DFT results

According to r2SCAN, Mg3Ni7As4 in C2/m has a density of 6.77 g/cm³, an energy above competing phases of 19 meV/atom, a cohesive energy of 3.89 eV/atom and a states at Fermi level of 0.54 per eV per atom.